PBEsol on r2SCAN geometries gives Mg-for-Ir substitution in amorphous Ir45Ta55 (unweighted average over sites) (remark: the same calculation in r2SCAN missed its lab check; a learned potential made the glass; only 1 site gave a value; sites were chosen for an easy hop of the host's atom) a vacancy-hop activation energy relative to Ir self-diffusion (migration barrier difference minus binding energy) of -0.04 eV.